* ordered Mg<sub>2</sub>In<sub>0.5</sub>Ga<sub>0.5</sub>PN<sub>4</sub> [Pm]: r²SCAN+D3(BJ)-ATM mean high-frequency relative permittivity 4.525, static refractive index n(0) averaged over directions 2.127
* ordered Cd<sub>0.2</sub>Hg<sub>0.4</sub>Zn<sub>0.4</sub>Se [I-4m2], +2% isotropic strain within the (001) plane: DFT (r2SCAN) volume per atom 27 Å3/atom
* TaRhNiMn [I-4m2]: DFT (r2SCAN) volume per atom 14 Å3/atom
* Pt<sub>5</sub>Au<sub>4</sub> [I4/mmm]: PET-OMat-S (machine-learned potential) volume per atom 17 Å3/atom
* CaLaIrNi [Amm2]: PET-OMat-S (machine-learned potential) polycrystalline shear modulus in the Voigt-Reuss-Hill approximation 25.95 GPa, VRH-averaged elastic modulus E 66.90 GPa, ν (Hill average) 0.289, speed of sound (longitudinal, polycrystalline) 3.373 km s⁻¹, v<sub>t</sub> (polycrystal) 1.838 km s⁻¹, Debye temperature from elastic wave velocities 213.9 K
* ZnHfN<sub>2</sub> [R-3m]: DFT (PBEsol) volume per atom 11 Å3/atom
* BaSr3Si8 [R32]: DFT (r2SCAN) ΔE<sub>f</sub> -0.4 eV per atom
* Ba<sub>2</sub>Au<sub>2</sub>CoO<sub>2</sub>Se<sub>2</sub> [I4/mmm], cell parameters taken from Ba<sub>2</sub>Ag<sub>2</sub>CoO<sub>2</sub>Se<sub>2</sub>: DFT (r2SCAN) (remark: doubtful: a control may not isolate what it is meant to, or may not be quite as described) electronic density of states near the Fermi level (within about 0.2 eV) 0.232 states/eV per atom, spin polarisation near the Fermi level -80.37 %, maximum local spin moment 2.525 Bohr magnetons